DFT results

We ran harmonic transition-state theory on RPBE//rev-vdW-DF2 on CHNH₂* dissociation to NH₂* and CH* on the silicon-terminated hexagonal MoSi₂(101̄1) surface and found that its log₁₀ of the forward rate constant k_f (s⁻¹) at 200 °C is 6.1, its log₁₀ of the forward rate constant k_f (s⁻¹) at 300 °C is 7.4, its log₁₀ of the forward rate constant k_f (s⁻¹) at 400 °C is 8.3 and its base-10 logarithm of the per-site reverse rate constant in s⁻¹ at 300 °C and unit coverages is -2.2.

When Ir–PF₃ bond cleavage in adsorbed Ir(PF₃) to give adsorbed fragments on Si-terminated IrSi(011) (lattice constants b < a < c) is calculated with harmonic transition-state theory on r2SCAN+rVV10//rev-vdW-DF2 (remark: the same calculation in rev-vdW-DF2 missed its lab check on barriers), the log₁₀ of the forward rate constant k_f (s⁻¹) at 200 °C is -8.6, the log₁₀ of the forward rate constant k_f (s⁻¹) at 300 °C is -5.0, the log₁₀ of the forward rate constant k_f (s⁻¹) at 400 °C is -2.4 and the base-10 logarithm of the per-site reverse rate constant in s⁻¹ at 300 °C and unit coverages is 3.8.

When the reaction cyclo[C(CH3)N(CH3)SiHN(CH3)]* → SiHN(C(CH3)(NCH3))(CH3)* on Ir(111) is calculated with harmonic transition-state theory on rev-vdW-DF2 (remark: this method missed its lab check on barriers), the log₁₀ of the forward rate constant k_f (s⁻¹) at 200 °C is 4.7, the log₁₀ of the forward rate constant k_f (s⁻¹) at 300 °C is 6.2, the log₁₀ of the forward rate constant k_f (s⁻¹) at 400 °C is 7.3 and the log10 k_r (s⁻¹) for the reverse reaction at 300 °C is 6.2.

We ran harmonic transition-state theory on r2SCAN+rVV10//rev-vdW-DF2 on the reaction NiCp(NO)* → Ni(Cp)* + NO* on Ni-terminated δ-Ni2Si(100) (axes b < a < c) (remark: the same calculation in rev-vdW-DF2 missed its lab check on barriers) and found that its log₁₀ of the forward rate constant k_f (s⁻¹) at 200 °C is 7.0, its log₁₀ of the forward rate constant k_f (s⁻¹) at 300 °C is 8.2, its log₁₀ of the forward rate constant k_f (s⁻¹) at 400 °C is 9.1, its base-10 logarithm of the per-site reverse rate constant in s⁻¹ at 300 °C and unit coverages is 7.1 and its reactive sticking coefficient at 300 °C (log10) is 0.0.

When SiHF* → SiH* + F* on Mo(111) is calculated with harmonic transition-state theory on r2SCAN+rVV10//rev-vdW-DF2 (remark: the same calculation in rev-vdW-DF2 missed its lab check on barriers), the log₁₀ of the forward rate constant k_f (s⁻¹) at 200 °C is 10.3, the log₁₀ of the forward rate constant k_f (s⁻¹) at 300 °C is 10.7, the log₁₀ of the forward rate constant k_f (s⁻¹) at 400 °C is 11.1 and the base-10 logarithm of the per-site reverse rate constant in s⁻¹ at 300 °C and unit coverages is 7.4.

When splitting of CHCNH* into co-products CNH* and CH* on the (111) face of rhodium is calculated with harmonic transition-state theory on r2SCAN+rVV10//rev-vdW-DF2 (remark: the same calculation in rev-vdW-DF2 missed its lab check on barriers; the slab's lower magnetic state isn't used), the log₁₀ of the forward rate constant k_f (s⁻¹) at 200 °C is 6.2, the log₁₀ of the forward rate constant k_f (s⁻¹) at 300 °C is 7.4, the log₁₀ of the forward rate constant k_f (s⁻¹) at 400 °C is 8.3 and the base-10 logarithm of the per-site reverse rate constant in s⁻¹ at 300 °C and unit coverages is 0.7.

When the reaction CH2C(O)NC* → CH2CO* + CN* on Ni(111) is calculated with harmonic transition-state theory on rev-vdW-DF2 (remark: this method missed its lab check on barriers), the log₁₀ of the forward rate constant k_f (s⁻¹) at 200 °C is 8.7, the log₁₀ of the forward rate constant k_f (s⁻¹) at 300 °C is 9.6, the log₁₀ of the forward rate constant k_f (s⁻¹) at 400 °C is 10.3 and the base-10 logarithm of the per-site reverse rate constant in s⁻¹ at 300 °C and unit coverages is 7.5.

When the reaction Ru(cymene)* → Ru(cyclo[C(CH(CH2)(CH3))CHCHC(CH3)CHCH])* + H* on Ru(10-15) (cymene: p-cymene) is calculated with harmonic transition-state theory on optB88-vdW//rev-vdW-DF2 (remark: the same calculation in rev-vdW-DF2 missed its lab check on barriers), the log₁₀ of the forward rate constant k_f (s⁻¹) at 200 °C is 9.5, the log₁₀ of the forward rate constant k_f (s⁻¹) at 300 °C is 10.1, the log₁₀ of the forward rate constant k_f (s⁻¹) at 400 °C is 10.6 and the base-10 logarithm of the per-site reverse rate constant in s⁻¹ at 300 °C and unit coverages is 5.9.

We ran harmonic transition-state theory on RPBE//rev-vdW-DF2 on the reaction NH* + O* → OH* + N* on Al-terminated Al₃Ta(110) and found that its common logarithm of the rate constant of the forward reaction in s⁻¹ per site, at 200 °C and unit coverages is 2.2, its common logarithm of the rate constant of the forward reaction in s⁻¹ per site, at 300 °C and unit coverages is 4.0, its common logarithm of the rate constant of the forward reaction in s⁻¹ per site, at 400 °C and unit coverages is 5.4 and its base-10 logarithm of the per-site reverse rate constant in s⁻¹ at 300 °C and unit coverages is 11.0.

We ran harmonic transition-state theory on r2SCAN+rVV10//rev-vdW-DF2 on the dissociation of adsorbed NH into adsorbed H and N on Al-terminated RuAl(100) (remark: the same calculation in rev-vdW-DF2 missed its lab check on barriers) and found that its log₁₀ of the forward rate constant k_f (s⁻¹) at 200 °C is -1.9, its log₁₀ of the forward rate constant k_f (s⁻¹) at 300 °C is 0.7, its log₁₀ of the forward rate constant k_f (s⁻¹) at 400 °C is 2.6 and its base-10 logarithm of the per-site reverse rate constant in s⁻¹ at 300 °C and unit coverages is 4.0.

When the dissociation of adsorbed SiH₂Cl₂ into adsorbed SiH₂Cl and adsorbed Cl on the Ru/Si-terminated (110) surface of CsCl-type RuSi is calculated with harmonic transition-state theory on RPBE//rev-vdW-DF2 (remark: it probably has a faster way to split), the log₁₀ of the forward rate constant k_f (s⁻¹) at 200 °C is 2.2, the log₁₀ of the forward rate constant k_f (s⁻¹) at 300 °C is 4.1, the log₁₀ of the forward rate constant k_f (s⁻¹) at 400 °C is 5.3, the base-10 logarithm of the per-site reverse rate constant in s⁻¹ at 300 °C and unit coverages is 7.0 and the reactive sticking coefficient at 300 °C (log10) is -5.9.

When the surface reaction cyclo[CH₂CH₂CHCHCH](ads) → CpH(ads) + H(ads) on Al/Ir-terminated IrAl(110) is calculated with harmonic transition-state theory on optB88-vdW//rev-vdW-DF2 (remark: the same calculation in rev-vdW-DF2 missed its lab check on barriers), the log₁₀ of the forward rate constant k_f (s⁻¹) at 200 °C is 8.1, the log₁₀ of the forward rate constant k_f (s⁻¹) at 300 °C is 9.1, the log₁₀ of the forward rate constant k_f (s⁻¹) at 400 °C is 9.8 and the base-10 logarithm of the per-site reverse rate constant in s⁻¹ at 300 °C and unit coverages is 3.5.